First-principles data

Within HSE, Mg on Cu's site in BaCu2O2 (I41/amd) is found to have an E(1+/0) - E_VBM of 2.50 eV and an E_CBM - E(1+/0) of 0.08 eV.

The (10-10) surface plane of Mn₃Ni (P6₃/mmc, no. 194) (top layer 2 Mn, then MnNi) was studied in r²SCAN, where its E_surf equals 1.73 J m-2.